Computed values

gaseous ZnEt(NH2), name: amido(ethyl)zinc by G0W0@ωB97X-D3(BJ)//ωB97X-D3(BJ) => vertical ionization energy from occupied level 1 (counted from the HOMO, degenerate levels as one) 9.0 eV
gaseous ScCl3(NMe3), name: trichloro(trimethylamine)scandium by G0W0@ωB97X-D3(BJ)//ωB97X-D3(BJ) (remark: not checked against measurements) => vertical ionization energy from occupied level 1 (counted from the HOMO, degenerate levels as one) 11.0 eV, vertical ionization energy from occupied level 2 (counted from the HOMO, degenerate levels as one) 11.4 eV, vertical ionization energy from occupied level 3 (counted from the HOMO, degenerate levels as one) 11.6 eV, vertical ionization energy from occupied level 4 (counted from the HOMO, degenerate levels as one) 11.7 eV, vertical ionization energy from occupied level 5 (counted from the HOMO, degenerate levels as one) 12.0 eV, vertical ionization energy from occupied level 6 (counted from the HOMO, degenerate levels as one) 12.6 eV
gaseous WOCl4(py), name: tetrachlorooxo(pyridine)tungsten by G0W0@ωB97X-D3(BJ)//ωB97X-D3(BJ) (remark: not checked against measurements) => vertical ionization energy from occupied level 1 (counted from the HOMO, degenerate levels as one) 10.4 eV, vertical ionization energy from occupied level 2 (counted from the HOMO, degenerate levels as one) 10.6 eV, vertical ionization energy from occupied level 3 (counted from the HOMO, degenerate levels as one) 11.0 eV, vertical ionization energy from occupied level 4 (counted from the HOMO, degenerate levels as one) 11.2 eV, vertical ionization energy from occupied level 5 (counted from the HOMO, degenerate levels as one) 11.3 eV, vertical ionization energy from occupied level 6 (counted from the HOMO, degenerate levels as one) 11.3 eV
gaseous Ca(O2CH)2, name: bis(formato)calcium by G0W0@ωB97X-D3(BJ)//ωB97X-D3(BJ) => vertical ionization energy from occupied level 1 (counted from the HOMO, degenerate levels as one) 11.5 eV
gaseous ZrCp(OH)3, name: (cyclopentadienyl)trihydroxozirconium by G0W0@ωB97X-D3(BJ)//ωB97X-D3(BJ) (remark: not checked against measurements) => vertical ionization energy from occupied level 1 (counted from the HOMO, degenerate levels as one) 9.1 eV, vertical ionization energy from occupied level 2 (counted from the HOMO, degenerate levels as one) 10.7 eV, vertical ionization energy from occupied level 3 (counted from the HOMO, degenerate levels as one) 10.9 eV, vertical ionization energy from occupied level 4 (counted from the HOMO, degenerate levels as one) 11.8 eV, vertical ionization energy from occupied level 5 (counted from the HOMO, degenerate levels as one) 11.9 eV, vertical ionization energy from occupied level 6 (counted from the HOMO, degenerate levels as one) 13.4 eV
gaseous SeMeBr, name: bromo(methyl)selenium by G0W0@ωB97X-D3(BJ)//ωB97X-D3(BJ) => vertical ionization energy from occupied level 1 (counted from the HOMO, degenerate levels as one) 8.7 eV, vertical ionization energy from occupied level 2 (counted from the HOMO, degenerate levels as one) 10.6 eV, vertical ionization energy from occupied level 3 (counted from the HOMO, degenerate levels as one) 11.5 eV, vertical ionization energy from occupied level 4 (counted from the HOMO, degenerate levels as one) 12.2 eV, vertical ionization energy from occupied level 5 (counted from the HOMO, degenerate levels as one) 13.3 eV, vertical ionization energy from occupied level 6 (counted from the HOMO, degenerate levels as one) 15.4 eV
gaseous GeFI3, name: fluorotriiodogermane by G0W0@ωB97X-D3(BJ)//ωB97X-D3(BJ) => vertical ionization energy from occupied level 1 (counted from the HOMO, degenerate levels as one) 10.0 eV, vertical ionization energy from occupied level 2 (counted from the HOMO, degenerate levels as one) 10.2 eV, vertical ionization energy from occupied level 3 (counted from the HOMO, degenerate levels as one) 10.6 eV, vertical ionization energy from occupied level 4 (counted from the HOMO, degenerate levels as one) 10.9 eV, vertical ionization energy from occupied level 5 (counted from the HOMO, degenerate levels as one) 12.3 eV, vertical ionization energy from occupied level 6 (counted from the HOMO, degenerate levels as one) 14.9 eV
gaseous AlCl(NMe2), name: chloro(dimethylamido)aluminium by G0W0@ωB97X-D3(BJ)//ωB97X-D3(BJ) (remark: not checked against measurements) => vertical ionization energy from occupied level 1 (counted from the HOMO, degenerate levels as one) 8.4 eV, vertical ionization energy from occupied level 2 (counted from the HOMO, degenerate levels as one) 8.9 eV, vertical ionization energy from occupied level 3 (counted from the HOMO, degenerate levels as one) 11.9 eV, vertical ionization energy from occupied level 4 (counted from the HOMO, degenerate levels as one) 12.3 eV, vertical ionization energy from occupied level 5 (counted from the HOMO, degenerate levels as one) 13.3 eV, vertical ionization energy from occupied level 6 (counted from the HOMO, degenerate levels as one) 13.7 eV